Simulation summary

## adsorbed CHNH on Cu(111)
RPBE//rev-vdW-DF2 results
remark: the same calculation in rev-vdW-DF2 missed its lab check
formation energy (against CH4(g), NH3(g) and H2(g)): 3.10 eV

## α-SnO (P4/nmm), B_{Sn}
DD-RSH-CAM results
distance from the B atom to its nearest neighbour, O (charge +1): 1.36 Å
displacement of the B atom from the lattice site (charge +1): 1.28 Å

## single Si vacancy at the mixed Pd/Si-terminated Pd2Si(0001) surface (Fe2P type), most stable bulk-truncated termination
r²SCAN results
remark: this method missed its lab check on pure metals' adatoms; the crystal distorts easily, so it may depend on the cell
migration barrier: 0.97 eV
activation energy of diffusion, formation plus migration (stoichiometric crystal at 300 °C): 1.80 eV

## amorphous InGaZnO4 with 6.9 OH/nm², reaction [C6H6N]* + HfCl4 → Cl* + [C6H6N]HfCl3 at a full inhibitor layer of aniline (bound by aniline + OH* → C6H6N* + H2O; 4.3 per nm²), less one molecule per cell,, lateral cell area: 1.16 nm²
r2SCAN+rVV10 results
remark: not checked against measurements; from a constrained structure, not a true saddle; one patch of a glass that a learned potential made; the slab has a lower form
transition-state energy (relative to the separated reactants): -0.46 eV
activation barrier (from the adsorbed state): 0.81 eV